We ran RPBE on Mg_1 on Fe(100) and found that its distance to the nearest Fe atom (at the easiest hop's saddle) is 2.58 Å, its height above the clean surface's outermost atom (at the easiest hop's saddle) is 1.84 Å, its Bader charge (at the easiest hop's saddle) is 0.86 e and its magnitude of its Hirshfeld spin moment (at the easiest hop's saddle) is 0.11 μB.